According to DFT-HSE06, O-site N near the a-HfO2/a-SiO2 interface (mixed Hf/Si coordination (1 Hf, 1 Si), 0.7 Å inside a-HfO2 from interface 1) (remark: one site in one model; this method missed its lab check) has an effective Hubbard correlation energy U of the defect at charge 0 of -0.10 eV.
At the HISS level, interstitial W in alpha-Al2O3 (R-3c) (net spin 1 μB at charge +3 and 2 μB at charge +2, in a metastable form at charge +3) (remark: one charge is never the lowest (negative U); the same atoms are lower as another defect; such values missed their lab check) shows a photon energy of vertical emission on electron capture at charge +3, if radiative of 4.45 eV, a vertical excitation energy from the defect level to the CBM, initial charge state +2 of 6.83 eV, a vertical transition energy for radiative hole capture, initial charge state +2 of 2.61 eV and a Franck-Condon photoionization energy for hole release from charge +3 of 5.00 eV.
According to DFT-r2SCAN, lanthanum- and scandium-doped Pca2_1 ZrO2 with the two dopants on 6.25% and 6.25% of the cation sites respectively and 3.12% of the O sites vacant for charge compensation (stress-free, Zr28La2Sc2O62 SQS supercell, one configuration) (remark: not checked against measurements; a more distorted form of the stress-free polar phase is lower) has a theoretical E_gap (counting any defect levels) of 3.88 eV.
According to r2SCAN on r2SCAN+rVV10 geometries, a C atom (in C4H10Ga; bonded to 2 H, C and Ga; C-C 1.53 Å, C-Ga 1.97 Å) of the adsorbed product of the step O-H* + GaEt3 → O-GaEt2* + C2H6 on (111) facet of In2O3 in the bixbyite structure, hydroxylated to 3.4 bridging OH per nm² (areal coverage of 0.56 per square nanometer) (remark: the product may have lower forms) has a net Bader charge of the carbon atom in the ground state of -0.40 e, a Bader charge of C with the core hole (hole charge included) of -1.17 e and an increase in the adsorbate's Bader electron population with the core hole (an overestimate of the charge transfer) of 0.15.
According to PBEsol ΔSCF on r2SCAN+rVV10 geometries, a C atom (bonded to 2 H, N and C; one of 3 alike) of intact adsorbed NEt3 on clean (0001) surface of cobalt (areal coverage of 1.19 per square nanometer) (remark: its lab check passed, but had no case like this; the hole is probably overscreened in this small cell) has an EB(C 1s) (EF = 0, calibrated to one experimental line) of 285.83 eV.
At the G0W0@ωB97X-D3(BJ)//ωB97X-D3(BJ) level, gaseous WCp(CO)2(NO) (name: dicarbonyl(cyclopentadienyl)(nitrosyl)tungsten) (remark: not checked against measurements) shows an ionisation energy of occupied level 7, counted from the highest, degenerate levels grouped of 14.4 eV, an ionisation energy of occupied level 8, counted from the highest, degenerate levels grouped of 14.5 eV, an ionisation energy of occupied level 9, counted from the highest, degenerate levels grouped of 14.9 eV, an ionisation energy of occupied level 10, counted from the highest, degenerate levels grouped of 15.2 eV, an ionisation energy of occupied level 11, counted from the highest, degenerate levels grouped of 15.4 eV and an ionisation energy of occupied level 12, counted from the highest, degenerate levels grouped of 16.2 eV.
At the r2SCAN on r2SCAN+rVV10 geometries level, an N atom (in a molecule with no bond to the surface; bonded to 2 C and Ta; N-C 1.45 Å, N-Ta 1.97 Å) of intact adsorbed Ta(NMe2)5 on bare NiAl(110) (coverage 1.08 per nm²) (remark: the hole is probably overscreened in this small cell; a charge-transfer final state, so the main line may lie higher) shows a Bader charge of N with the core hole (hole charge included) of -1.20 e and an increase in the adsorbate's Bader electron population with the core hole (an overestimate of the charge transfer) of 0.48.
At the harmonic transition-state theory on optB88-vdW//rev-vdW-DF2 level, the reaction SiH3N(CH3)2* → N(CH3)2* + SiH3* on Co/Si-terminated CoSi(100) precovered with 1.9 (EtCp) per nm² (surface cell area 1.56 nm²) (remark: the same calculation in rev-vdW-DF2 missed its lab check on clean surfaces' barriers; an adsorbed state may be short-lived; it may split as it lands; only an estimate, as no saddle converged; may be too fast, as any rise to the separated fragments isn't counted) shows a base-10 logarithm of the forward reaction rate constant in s⁻¹ at 200 °C of 5.6, a base-10 logarithm of the forward reaction rate constant in s⁻¹ at 300 °C of 7.0 and a base-10 logarithm of the forward reaction rate constant in s⁻¹ at 400 °C of 8.0.
According to r2SCAN with HSE06 band edges, the point defect C_Zn in zinc-blende ZnSe (F-43m) (remark: a charge may not be stable; the host's gap may be too narrow) has an ε(1+/0) − Ev of 1.19 eV, an Ec − ε(1+/0) of 1.23 eV, an ε(0/1−) − Ev of 1.23 eV, an Ec − ε(0/1−) of 1.19 eV, an ε(1−/2−) − Ev of 2.24 eV and an Ec − ε(1−/2−) of 0.18 eV.
According to DFT-HSE06, isolated zirconium adatom on an unsupported 2H-MoSe2 monolayer (remark: the same atoms are lower as another defect; such values missed their lab check) has an ε(1+/0) − Ev of 1.18 eV, an Ec − ε(1+/0) of 0.79 eV, a defect level ε(+1/0) with respect to the vacuum level of -4.54 eV, an ε(0/1−) − Ev of 2.02 eV, an Ec − ε(0/1−) of -0.04 eV and a defect level ε(0/-1) with respect to the vacuum level of -3.70 eV.
According to r2SCAN-D4//ωB97X-D3(BJ), the gas-phase dissociation NbCl5(thf) → NbCl5 + THF (thf: tetrahydrofuran) (remark: not checked against measurements) has a bond dissociation energy D_0 of 0.94 eV.
At the PBEsol on r2SCAN+rVV10 geometries level, perovskite BaZrO3 with 1 Ga for Zr and 1 F for O in 8 formula units (lowest arrangement found, stress-free, space group P4, pseudocubic axes a ≤ b ≤ c) (remark: not checked against measurements) shows an avg. Ba Born effective charge (BEC, aa component) of 2.72 e, an average Born effective charge of Ba along the b axis of 2.72 e, a site-averaged BEC of Ba along c of 2.81 e, an avg. Zr Born effective charge (BEC, aa component) of 6.02 e, an average Born effective charge of Zr along the b axis of 6.02 e and a site-averaged BEC of Zr along c of 5.82 e.
At the r2SCAN with semicore states level, an O atom (bonded to 2 In and 1 Ga at 1.83 to 2.11 Å) in non-crystalline In-Ga oxide of metal composition In:Ga = 1:1 (quenched structure 8, no defects) (remark: such values missed their lab check; a learned potential made the glass) shows a C_Q(¹⁷O) of 5.48 MHz.
At the DFT-r2SCAN level, an O atom (bonded to 1 In, 1 Ga and 2 Zn; 3.51 Å from the defect) at an O vacancy (charge 0; the missing O was bonded to 1 Ga and 3 Zn; nearest metals Ga at 1.4 Å, Zn at 1.7 Å, Zn at 1.8 Å, Zn at 2.5 Å and Zn at 3.5 Å) in amorphous In-Ga-Zn oxide (In:Ga:Zn = 1:3:6) (remark: not checked against measurements; a learned potential made the glass; with the core hole its sign may differ) shows an initial-state O 1s core-level binding energy shift relative to the O average in the defect-free film of -0.12 eV and an O 1s binding energy shift in the initial-state approximation, relative to the same atom without the defect of -0.10 eV.
According to r2SCAN with half a core hole, an O atom (neighbours Ga at 1.84 Å (which has 4 O), Ga at 1.85 Å (4 O), Zn at 2.01 Å (4 O)) in amorphous indium gallium zinc oxide with an atomic ratio of In:Ga:Zn = 1:1:2 (sample 7, generated by quenching, no defect introduced, smeared by 1 eV, energy axis anchored to the peak position measured for ZnO) (remark: such values missed their lab check; a learned potential made the glass) has a X-ray absorption onset E_onset at the O K edge (0.25 Mb criterion) of 532.66 eV, an O K-edge XAS centroid (528–548 eV) of 539.24 eV, an O K-edge XAS peak position (1st of 4 peaks) of 535.2 eV, an O K-edge XAS peak position (peak 2 of 4) of 537.1 eV, an energy position of peak 3 of 4 in the O K-edge absorption spectrum of 544.2 eV and an O K-edge XAS peak position (4th of 4 peaks) of 546.6 eV.
According to PBEsol on HSE06 geometries, the point defect Cr_Ti in tetragonal TiSrO3 (charge -1, spin 3/2, about C1 symmetry, nucleus: Ti with 6 O at 1.91 to 2.02 Å, 3.88 Å from the atom with the most spin, mean of 3 alike) (remark: not checked against measurements; some of the distortion may be the host's own; its structure isn't quite that of the measured centre) has a nuclear quadrupole coupling constant CQ of ⁴⁷Ti of -4.67 MHz.